La3PdAg3 (Imm2, orthorhombic) by r²SCAN => bare plasma frequency ωpl 3.18 eV, r.m.s. Fermi speed 3.44 ×10⁵ m/s, resistivity–mean free path product (ρλ) 18.0 ×10⁻¹⁶ Ω m², lowest plasma frequency ωp 2.93 eV, max. plasma freq. 3.56 eV, ρ × λ (best axis) 14.5 ×10⁻¹⁶ Ω m²
Zr6NS (R32) by r²SCAN => bare plasma frequency ωpl 1.60 eV, r.m.s. Fermi speed 1.81 ×10⁵ m/s, resistivity–mean free path product (ρλ) 36.9 ×10⁻¹⁶ Ω m², lowest plasma frequency ωp 1.43 eV, max. plasma freq. 1.68 eV, ρ × λ (best axis) 34.7 ×10⁻¹⁶ Ω m²
CaNiPdGa2 (I-4m2, tetragonal) by r²SCAN => bare plasma frequency ωpl 4.70 eV, r.m.s. Fermi speed 5.41 ×10⁵ m/s, resistivity–mean free path product (ρλ) 13.5 ×10⁻¹⁶ Ω m², lowest plasma frequency ωp 4.48 eV, max. plasma freq. 5.11 eV, ρ × λ (best axis) 13.3 ×10⁻¹⁶ Ω m²
In3Se (Cmmm, orthorhombic) by r2SCAN+rVV10 => bare plasma frequency ωpl 5.57 eV, r.m.s. Fermi speed 9.27 ×10⁵ m/s, resistivity–mean free path product (ρλ) 15.4 ×10⁻¹⁶ Ω m², lowest plasma frequency ωp 5.27 eV, max. plasma freq. 5.96 eV, ρ × λ (best axis) 13.2 ×10⁻¹⁶ Ω m²
YCoSn2 (P-1, triclinic) by r²SCAN => bare plasma frequency ωpl 1.82 eV, r.m.s. Fermi speed 3.13 ×10⁵ m/s, resistivity–mean free path product (ρλ) 50.4 ×10⁻¹⁶ Ω m², lowest plasma frequency ωp 1.29 eV, max. plasma freq. 2.20 eV, ρ × λ (best axis) 36.1 ×10⁻¹⁶ Ω m²
NiRh2Zn (P4/mmm) by r²SCAN => bare plasma frequency ωpl 4.85 eV, r.m.s. Fermi speed 4.18 ×10⁵ m/s, resistivity–mean free path product (ρλ) 9.42 ×10⁻¹⁶ Ω m², lowest plasma frequency ωp 4.38 eV, max. plasma freq. 5.67 eV, ρ × λ (best axis) 6.79 ×10⁻¹⁶ Ω m²
PdPt3In4 (R3, rhombohedral) by r²SCAN => bare plasma frequency ωpl 4.19 eV, r.m.s. Fermi speed 6.63 ×10⁵ m/s, resistivity–mean free path product (ρλ) 19.4 ×10⁻¹⁶ Ω m², lowest plasma frequency ωp 4.03 eV, max. plasma freq. 4.27 eV, ρ × λ (best axis) 18.7 ×10⁻¹⁶ Ω m²
CaY3Al2 (Pmma, orthorhombic) by r²SCAN => bare plasma frequency ωpl 1.95 eV, r.m.s. Fermi speed 2.44 ×10⁵ m/s, resistivity–mean free path product (ρλ) 34.1 ×10⁻¹⁶ Ω m², lowest plasma frequency ωp 0.80 eV, max. plasma freq. 2.83 eV, ρ × λ (best axis) 16.6 ×10⁻¹⁶ Ω m²